DFT results

| crystal | space group | case | method | remark | result |
|---|---|---|---|---|---|
| LiRhGa2 | Fm-3m | Fe substituting for Rh, 1 in 8 | LDA | doubtful | total spin magnetic moment of the cell 0.816 μB |
| SiN2 | Pa-3 | Nb substituting for Si, 1 in 16 | r2SCAN | - | total spin magnetic moment of the cell 1 μB |
| Ti<sub>4</sub>Mo<sub>2</sub>Si<sub>5</sub> | C2/c | arsenic replacing silicon (next to 4 Mo, 2 Si and 4 Ti), 1 in 20 | HSE06 | - | DOS within ~0.4 eV of E<sub>F</sub> 0.318 states/eV per atom |
| beta-molybdenum monoboride (100) | Cmcm | 9.4 Å film | r2SCAN | - | workfunction 4.37 eV |
| Pt<sub>7</sub>Cu | Fm-3m | rhenium replacing platinum (next to 12 Pt), 1 in 28 | PBEsol | - | DOS within ~0.4 eV of E<sub>F</sub> 1.035 states/eV per atom |
| TaNbC<sub>2</sub> | R3m | - | HSE06 | doubtful: it includes the strain energy of another functional's geometry | heat of formation -0.67 eV per atom |
| RbKPb2I6 | R3 | Se substituting for I (site 1 of 2), 1 in 18 | HSE06 | doubtful | total spin magnetic moment of the cell 1 μB |
| CuSn<sub>2</sub>GaO<sub>4</sub> (100) | C2/m | 16.9 Å film | PBEsol | - | computed bandgap energy 1.01 eV |
| Mg3MoN4 | C2/m | neutral Mg vacancy (site 2 of 2), 48-atom cell, from the pure elements | OFR2 | doubtful: it includes the strain energy of another functional's geometry | formation energy 6.02 eV |
| InMnF<sub>3</sub> (100) | C2/m | 16.2 Å film | HISS | not the ground state | max. atomic spin moment m<sub>s</sub> 4.417 μB |
| Sr<sub>3</sub>FeCu<sub>2</sub>O<sub>9</sub> | P-3 | neutral strontium vacancy (site 1 of 2), 45-atom cell | HSE06 | - | DOS within ~0.4 eV of E<sub>F</sub> 0.237 states/eV per atom; spin polarization P close to the Fermi level -54.82 %; total spin magnetic moment of the cell 17.85 μB; max. atomic spin moment m<sub>s</sub> 2.858 μB |
| BaVRuO6 | P312 | (11-20) surface, 10.2 Å film | HSE12 | not the ground state | E<sub>vac</sub> − E<sub>VBM</sub> 6.84 eV |
| ScTeCl | Pmmn | - | r²SCAN+D3(BJ) | - | mean atomic volume 28.5 Å³/atom |
| HfZr<sub>2</sub>SiC<sub>4</sub> (11-20) | P3m1 | 8.6 Å film | HSE06 | - | computed smallest valence-to-conduction band gap at the same k-point 1.378 eV |
| SrUO4 | R-3m | - | PBEsol | - | orientationally averaged electronic relative permittivity ε<sub>r</sub>,∞ 6.200; orientationally averaged refractive index in the long-wavelength limit 2.490; signed birefringence (n<sub>ε</sub> − n<sub>ω</sub>) -0.392 |
| SrSiBi2O8 | P-3 | - | PBEsol | doubtful: the cell is unstable against strain in DFT | elastic stiffness constant C<sub>11</sub> 75.07 GPa; elastic stiffness constant C<sub>12</sub> 47.59 GPa; elastic stiffness constant C<sub>13</sub> 30.57 GPa; elastic stiffness constant C<sub>33</sub> 64.38 GPa; elastic stiffness constant C<sub>44</sub> 6.19 GPa |
| Ti<sub>2</sub>TaNbC<sub>4</sub> (110) | P4mm | 6.6 Å film | GAM | doubtful: it includes the strain energy of another functional's geometry | surface energy σ 1.18 J m⁻² |
| La4YSe5 | I4/mmm | - | LDA | - | DOS within ~0.2 eV of E<sub>F</sub> 0.537 states/eV per atom |
| Pd<sub>4</sub>Ni<sub>2</sub>Ge<sub>2</sub>Si | Amm2 | - | HSE06 | - | DOS within ~0.2 eV of E<sub>F</sub> 0.191 states/eV per atom |
| BeCd<sub>2</sub>SeTe<sub>2</sub> | I-4m2 | - | HSE06 | - | electron effective mass 0.15 mₑ |
| sinoite (disilicon dinitride oxide) | - | niobium replacing silicon, 1 in 16 | r²SCAN+rVV10 | - | total spin magnetic moment of the cell 1 μB |
| LaZrPd<sub>2</sub>Sb<sub>2</sub> (10-10) | P-3m1 | 7.9 Å film | r²SCAN+SOC | - | DOS within ~0.2 eV of E<sub>F</sub> 0.560 states/eV per atom |
| titanium monoboride (TiB) | Pnma | oxygen replacing boron, 1 in 16 | r2SCAN | - | lattice parameter a 6.058 Å; lattice constant b 3.057 Å; c 4.600 Å; mean dopant–neighbour distance over the 2 closest atoms 2.011 Å; relative change in volume per atom 0.490 % |
| Ga<sub>3</sub>AlAs<sub>2</sub>Sb<sub>2</sub> | P1 | silicon replacing gallium (site 2 of 3), 1 in 12 | PBEsol | - | ΔE<sub>sub</sub> 0.94 eV |